Calculated properties

beta-Si$_3$N$_4$, $\mathrm{B_{Si}}$–$\mathrm{H_{i}}$ center, most stable configuration of each charge state; DD-r²SCAN (remark: the pair may not be bound; not checked against measurements); relaxation volume of the defect with charge -2, electron chemical potential at the VBM: -0.3 Å3; relaxation volume in charge state -2 with the Fermi level at the conduction band minimum: -4.8 Å3; ∂E^f/∂ε$_{biax}$, (001) plane, tensile ε > 0, q = -2, E$_F$ = VBM: -91 meV/%; dE_f/dε for uniaxial stress ∥ [100] (ε > 0 in tension, q = -2, E$_F$ = E$_{VBM}$, min. over orientations): -79 meV/%; max ∂E$_{form}$/∂ε for [100] uniaxial stress, tension positive, maximum taken over orientations, charge state q = -2, ε$_F$ = VBM: 8 meV/%
an isolated pair of neutral Cu and Ga atoms, lowest electronic state found, head-on collision, by centre-of-mass energy; scalar-relativistic PBE0 (remark: not checked against measurements); minimum internuclear distance at a collision energy of 1000 eV: 0.554 Å; minimum internuclear distance at a collision energy of 3000 eV: 0.3891 Å
O-doped wurtzite GaN with O on 6.25% of anion sites and charge-compensating vacancies on 2.08% of cation sites, monodomain state, Ga$_{47}$N$_{45}$O$_3$ cell at its equilibrium lattice parameters; r²SCAN+rVV10 (remark: not checked against measurements); piezoelectric stress constant e33: 0.77 C/m2; piezoelectric stress constant e31: -0.47 C/m2; piezoelectric stress constant e15: -0.33 C/m2; effective e$_{31}$ of a clamped film: -0.66 C/m2
gas-phase dissociative ionization e⁻ + WCl5(OEt) → WCl4(OEt) + Cl⁺ + 2 e⁻; PBE0-D3(BJ)//ωB97X-D3(BJ) (remark: not checked against measurements); thermochemical reaction threshold ΔE(0 K): 15.34 eV
Rh_4 supported on CH$_3$-passivated Si(111), every top-layer Si atom capped by a single CH$_3$, lowest-lying isomer found, unreacted with the support; r²SCAN+rVV10 (remark: this method missed its lab check; may include a change of the surface itself; an atom lies within the surface; includes the cost of raising sunken adatoms to the surface; rests on an intact structure that is metastable against reacting with the surface); island binding energy per atom with respect to well-separated adatoms (> 0 if bound): -2.05 eV; binding energy of one atom to the rest of the adsorbed cluster, relative to an isolated adatom (positive if bound): -1.58 eV
freestanding (001)-oriented brookite (Pbca) TiO$_2$ film 6 cation layers thick, indexing cell: 9.2 × 5.4 × 5.1 Å, surface substitution: O → 2 F, count on each face: 2 per 50 Å² cell; one-shot HSE06 on r²SCAN+rVV10 orbitals and geometries (remark: not checked against measurements); γ$_{surf}$ (mean of both faces, relative to the crystal and free HF and H2O at 0 K): -0.13 J/m²; reaction energy relative to the bare film per O replaced by 2 F, consuming HF and releasing H$_2$O (negative if favorable): -1.675 eV; ionisation potential shift relative to the clean slab (measured from the bulk valence band maximum, averaged over the two faces): 0.64 eV
cubic C in Fd$\bar{3}$m, $\mathrm{N_{C}}$–$\mathrm{S_{C}}$ center, q = +1, C3v; r2SCAN; mean separation of the defect's nitrogen atom from 3 neighbouring carbon atoms: 1.445 Å; mean separation of the defect's sulfur atom from 3 neighbouring carbon atoms: 1.674 Å; net spin magnetic moment: 0 Bohr magnetons
bond-breaking step Al(N(CH$_3$)$_2$)Cl$_2$_ads → Al(N(CH$_3$)$_2$)Cl_ads + Cl_ads on the Al/Sc-terminated Al$_3$Sc(111) slab; r²SCAN+rVV10//rev-vdW-DF2 (remark: this method puts whole depositions too far uphill); ΔE$_{rxn}$ (species adsorbed separately): -0.03 eV
cleavage of hydrogen from surface-bound CH$_3$N(CH$_3$)CH$_2$CHN(CH$_2$)CH$_3$, with CH$_3$N(CH$_3$)CH$_2$CN(CH$_2$)CH$_3$ and H both staying adsorbed, on NiSi$_2$(111) terminated by silicon; r²SCAN+rVV10//rev-vdW-DF2 (remark: not checked against measurements); ΔE$_{rxn}$ (species adsorbed separately): -0.42 eV
SiClCH3(a) → CH3(a) + SiCl(a) on the ruthenium (0001) surface; RPBE//rev-vdW-DF2 (remark: not checked against measurements); ΔE$_{rxn}$ (species adsorbed separately): 0.03 eV
a-Ga$_2$O$_3$ with interstitial O, at a site where it rests at charge 0 as a peroxide ion, with O bonded to Ga at 1.93 Å, Ga at 1.95 Å, and O bonded to Ga at 1.93 Å; HISS (remark: a learned potential made the glass; not checked against measurements, and a related check on crystals missed; a single hole may be bound too weakly; one site in one model); (0/-1) thermodynamic transition level below the conduction band edge: 1.42 eV; (-1/-2) thermodynamic transition level below the conduction band edge: 1.84 eV; (0/-1) thermodynamic transition level above the valence band edge: 3.31 eV; (-1/-2) thermodynamic transition level above the valence band edge: 2.88 eV
amorphous Al$_2$O$_3$ surface with an OH density of 7.2 nm⁻², reaction SiPh(OMe)3 → SiPh(OMe)2* + OMe* (SiPh(OMe)3 = trimethoxy(phenyl)silane), 2.22 nm² surface unit cell, gas-phase pressure of 10 Pa; transition-state theory on rev-vdW-DF2//r²SCAN+rVV10 (remark: this method missed its lab check on sticking probabilities; one patch of a glass that a learned potential made; the slab has a lower form; with estimated vibrations); log10 of the surface reaction rate constant relative to the adsorbed state, k in s⁻¹, T = 250 °C: 2.2